the aqueous cleavage of the Si-N bond of Si(NHSiH3)(NH2)2-NHSiH3 (a cluster model of silicon nitride) by HO2⁻ (keeping its O-O bond), 3 further explicit waters, etchant at 1 mol/L, associative path | PBE0-D3(BJ)/SMD//B3LYP-D4 (remark: this method missed its lab check; the change with temperature is unreliable; ωB97M-V's Si-N barriers are far below those from measured etch rates) | log10(k_Eyring/s⁻¹) per bond at 80 °C with 1 mol/L etchant 3.7
LaCl3(10-10), reaction La(C2H5)* + Cl* + C2H6(g) → La(C2H5)2* + HCl(g) at a top La atom (originally bonded to 8 Cl), 1.96 nm² cell | rev-vdW-DF2//r²SCAN+rVV10 (remark: not checked against measurements) | reaction energy for uptake of the ligand 2.85 eV
bare Al(111) surface, ordered monolayer of the thiol C6HF5S (R-SH → RS* + ½ H2, R = pentafluorophenyl), packing density 4.15 molecules/nm², 2 per supercell | BEEF-vdW on rev-vdW-DF2 geometries (remark: not checked against measurements) | work function of the surface without the monolayer 4.27 eV
transition state for H diffusion into the stepped Rh(211) surface, H at 1.4 at./nm², between its strongest binding sites 0 to 2.15 Å and 2.15 to 4.3 Å under the surface | rev-vdW-DF2 | lower transverse-mode frequency of hydrogen in the rigid-lattice approximation 1535 cm^-1 | larger of the two hydrogen normal-mode frequencies transverse to the reaction path with the host immobilized 1648 cm^-1
wurtzite AlN (P63mc, hexagonal), Mn_{Al} defect, charge -1, spin 5/2, about C3v symmetry, nucleus: Al with 4 N at 1.85 to 1.90 Å, 3.09 Å from the atom with the most spin, mean of 3 alike | r²SCAN on HSE06 geometries (remark: the isotropic part lacks core polarization) | ²⁷Al isotropic hyperfine coupling constant 2.69 MHz | ²⁷Al anisotropic hyperfine constant b (A∥ = a + 2b) 0.63 MHz
SiH2(NEt2)2 adsorbed on fluorinated rutile TiO2(110), with 5.2 terminal F and 5.2 bridging F per nm², adsorbed as the whole molecule, 0.65 per square nanometre | r²SCAN+rVV10 (remark: the gap nearly closes, so it's sensitive to the cell and method; the surface is metastable, as it has a lower form; at best metastable, as a reacted form is lower in r2SCAN+rVV10) | Bader net charge on the adsorbed molecule or its fragments 0.72 e | adsorption-induced vacuum level shift -1.80 eV | unsigned net spin moment of the adsorbate by Hirshfeld population analysis 0.69 Bohr magnetons
Zn2SnO4 (P4122) with 12.5% Ce substitution for Sn (1.5×10²¹ cm⁻³), periodic charge-neutral doping, pristine r2SCAN lattice constants, SOC not included | HSE06 on r²SCAN geometries (remark: not checked against measurements) | number of itinerant carriers in the host bands per dopant 0.00 | computed host bandgap before doping 3.226 eV | energy separation of filled and empty bands in the doped crystal at the calculated k-points 3.381 eV
α-CaF2, Na_{Ca} defect, M_tot = 2 μ_B at q = +1, M_tot = 1 μ_B at q = 0 | hybrid DFT (HSE06) (remark: such energies were too low in their lab check) | photon energy of vertical emission on electron capture at charge +1, if radiative 5.73 eV | vertical optical ionization energy, hole to the valence band, initial charge state +1 3.71 eV
amorphous HfO2 with 6.7 OH per nm², Hf atom (in C4H12HfN2; bonded to 2 N, and to 4 O of the surface) of the adsorbed product of the step O-H* + O-Hf(NMe2)3* → (O)2Hf(NMe2)2* + HNMe2 (earlier: Hf(NMe2)4 binds at O-H and loses NMe2 as HNMe2), coverage 0.84 per nm² | r²SCAN+rVV10 (remark: one small patch, and a learned potential made the glass; the product may have lower forms) | smallest bonded Hf–N distance 2.04 angstrom | Hf-N bond length (max) 2.28 angstrom | shortest Hf–O bond length to the surface 1.95 angstrom | maximum Hf–O bond distance to the substrate 2.33 angstrom | z coordinate relative to the highest non-hydrogen atom of the slab without adsorbate -0.7 angstrom
unsupported 12-cation-layer (101) slab cleaved from ferroelectric o-ZrO2 (Pca21), polarization along the c axis, (1×2) surface cell, 1 O²⁻ added to the positive side and 1 removed from the negative side per 74 Å² | LDA on r²SCAN+rVV10 geometries (remark: not checked against measurements; rough, as the bare film leaves this phase) | energy of the modified slab minus that of the bare slab, per pair of charges added to the faces 1.224 eV
amorphous indium gallium oxide with an atomic In:Ga ratio of 1:5, In atom (bonded to 6 O; 2.69 Å from the defect) at interstitial H (charge -1; as a hydroxyl; nearest metals Ga at 2.4 Å, Ga at 2.7 Å, In at 2.7 Å, Ga at 2.8 Å and In at 3.2 Å) | LAK on r²SCAN geometries (remark: such values missed their lab check, which had only other elements; a learned potential made the glass; it may ionize in a larger cell; metals trap two of the electrons, and in HSE06 such forms are almost never as stable as charge +1) | ¹¹⁵In quadrupolar coupling constant C_Q 198 MHz
tetragonal (P42/nmc) Hf0.5Zr0.5O2 with Ga on 9.38% of the cation sites and P on 9.38% of the cation sites, stress-free, one quasi-random Hf13Zr13Ga3P3O64 cell | r²SCAN+rVV10 (remark: not checked against measurements; the tetragonal cell is distorted, and is tetragonal only on average) | pseudocubic short-axis length 5.043 angstrom | intermediate-length cell edge in the pseudocubic setting 5.049 angstrom | largest pseudocubic lattice parameter 5.178 angstrom
Ge (Fd-3m), interstitial C at the 30° Shockley partial, Burgers vector 1/6⟨112⟩, line along ⟨110⟩, glide plane (111), core structure: glide set, with its core atoms paired along the line, one defect per 16.1 Å of line | HSE06 on r²SCAN geometries (remark: the same calculation in r2SCAN missed its lab check in Si; an electronic state is unsure) | binding energy to the dislocation (positive = attractive) at a Fermi level 0.11 eV above the VBM 1.43 eV | binding energy to the dislocation (positive = attractive) at a Fermi level 0.61 eV above the VBM 1.92 eV
beta-Ga2O3 (C2/m, monoclinic), Hf_{Ga}-Zn_{Ga} associate, charge +1, spin 1/2, on the Ga site with 4 O at a mean 1.84 Å and the Ga site with 6 O at a mean 2.00 Å, about C1 symmetry, nucleus: O with 2 Ga at 1.90 to 2.02 Å and 1 Zn at 1.98 Å, with the most spin | hybrid DFT (HSE06) | site-projected net spin of p character (PAW sphere) 0.577 electrons
surface decomposition of CHCHNH* to CHCHN* + H* on the Al termination of Ni2Al3(10-11) | harmonic transition-state theory on RPBE//rev-vdW-DF2 | lg(k_fwd/s⁻¹) at 200 °C -4.8 | lg(k_fwd/s⁻¹) at 300 °C -1.6 | lg(k_fwd/s⁻¹) at 400 °C 0.6 | 300 °C reverse rate constant per site at unit coverages, log10(k/s⁻¹) -0.3
amorphous In-Zn oxide (In:Zn = 1:5), H atom (neighbours Zn at 1.66 Å (which has 3 O), Zn at 1.68 Å (3 O); nearest O at 2.60 and 2.76 Å) at interstitial H (charge -1; as H on metal; nearest metals Zn at 1.7 Å, Zn at 1.7 Å, Zn at 2.9 Å, Zn at 3.1 Å and Zn at 3.2 Å) | HSE06 on r²SCAN geometries (remark: such values missed their lab check, which had only other elements; a learned potential made the glass; usually not the lowest form at this charge) | ²H NMR quadrupolar coupling parameter C_Q 0.059 MHz | EFG asymmetry parameter η 0.56
diamond cubic Si (Fd-3m, cubic), Pt_{Si}-F_{i} associate, spin magnetic moments of 1 and 0 μB in charge states 0 and -1, respectively, metastable in charge state 0 | hybrid DFT (HSE06) (remark: such barriers missed their lab check, and real ones can be far lower) | electron capture barrier from Marcus theory (initial charge state 0) 0.45 eV | Marcus hole-capture barrier, q = -1 0.25 eV
gas-phase W(CO)3⁺ production via e⁻ + W(CO)4 → W(CO)3⁺ + CO + 2e⁻ | CCSD(T)//ωB97X-D3(BJ) (remark: not checked against measurements) | thermodynamic threshold (T = 0 K) 9.87 eV
amorphous indium gallium oxide with an atomic In:Ga ratio of 3:1, In atom (bonded to 6 O at 2.13 to 2.27 Å), no defects, quench #8 | r²SCAN with semicore states (remark: such values missed their lab check, which had only other elements; a learned potential made the glass) | ¹¹⁵In quadrupolar coupling constant C_Q -172 MHz
otherwise clean AlSb(110) surface, reaction C(CH3)3* → H* + CH2C(CH3)2(g) (β-hydride elimination; the group's β H atom goes to a surface Sb atom that is bonded to its site) at two bonded surface atoms (Al-C(CH3)3 and bare Sb), in-plane supercell area 1.61 nm² | HSE06-D3(BJ)//r²SCAN+rVV10 (remark: not checked against measurements) | energy of reaction to the separated products 1.80 eV | ΔE_rxn (adsorbed products, before desorption) 1.34 eV | ΔE_des of the gaseous product 0.46 eV
alpha-Al2O3 (R-3c), Hf on Al's site next to interstitial O, charge +2, C1 symmetry, local vibrational mode: the only one, mainly a stretch of O-O | RPBE at r²SCAN's lattice (remark: its lab check passed, but had no case like this) | harmonic vibrational frequency 1006 cm^-1
amorphous gallium zinc oxide with an atomic Ga:Zn ratio of 1:2, O atom (bonded to 1 Ga and 2 Zn; 3.18 Å from the defect) at an O vacancy with one H 2.1 Å away (charge +1; as H on metal; the missing O was bonded to 3 Ga; the metals nearest to the vacant site are Ga at 1.9 Å, Ga at 2.2 Å, Ga at 2.4 Å, Zn at 2.6 Å and Zn at 2.7 Å) | DFT (r2SCAN) (remark: such values missed their lab check; a learned potential made the glass) | C_Q (e²qQ/h) of ¹⁷O 4.63 MHz | EFG asymmetry parameter η 0.17
InN (hexagonal, P63mc) with 6.25% Si occupancy on the In site (2.0×10²¹ cm⁻³), periodic charge-neutral doping, pristine r2SCAN lattice constants, SOC not included | TASK on r²SCAN geometries (remark: not checked against measurements) | cell volume times rms matrix element of the dopant potential between conduction states separated by 0.55 Å⁻¹ and lying 1.44 eV from the band edge 36 eV Å³
elementary step CH3CH2I* → CH2CH2I* + H* on PF3-covered Mo(110) with 3.6 preadsorbed PF3 per nm², slab cell with a surface area of 1.12 nm² | harmonic transition-state theory on rev-vdW-DF2 (remark: this method missed its lab check on clean surfaces' barriers; the saddle is mainly another motion than the bond's breaking; further bonds break past the saddle) | lg(k_fwd/s⁻¹) at 200 °C 10.5 | lg(k_fwd/s⁻¹) at 300 °C 10.8 | lg(k_fwd/s⁻¹) at 400 °C 11.0 | 300 °C reverse rate constant per site at unit coverages, log10(k/s⁻¹) 6.7